According to r2SCAN+rVV10, a chemically disordered alloy of Cd0.125Mg0.875GeAs2 [No. 122] has a mean atomic volume of 24.5 Å3/atom.
At the DFT (r2SCAN) level, a (0001)-oriented surface of GaPdHf [No. 190] (terminated by Pd over 3 Ga) shows a work function Φ of 4.43 eV.